First-principles data

Crystal, System, Functional, Remark, Result
substitutional C at a site 1.4 Å below the Mo(100) surface, optimized geometry has C off its nominal site, BEEF-vdW on rescaled rev-vdW-DF2 geometries, "the same calculation in rev-vdW-DF2 missed its lab check on pure metals; metastable, as a structure with a displaced host atom lies lower", "substitutional defect formation energy (μ_C from gaseous CH₄ minus 2 H₂, μ_Mo from bulk solid Mo) 2.22 eV; energy of segregation from the corresponding site 4.6 Å deep to this site (negative if favorable) -1.65 eV"
substitutional Mg at the Si site 4.9 Å below the Ni/Si-terminated NiSi(111) surface, axis convention b < a < c, BEEF-vdW on rescaled rev-vdW-DF2 geometries, the same calculation in rev-vdW-DF2 missed its lab check on pure metals, formation energy of substitutional Mg on the Si site (referenced to the elemental solids) 0.56 eV
Si-terminated hexagonal MoSi₂(10-11) with one Mo atom 2.4 Å below the surface replaced by Ru, -, RPBE on rescaled rev-vdW-DF2 geometries, the same calculation in rev-vdW-DF2 missed its lab check on pure metals, formation energy of substitutional Ru on the Mo site (referenced to the elemental solids) -0.31 eV; energy of segregation from the corresponding site 4.6 Å deep to this site (negative if favorable) -0.46 eV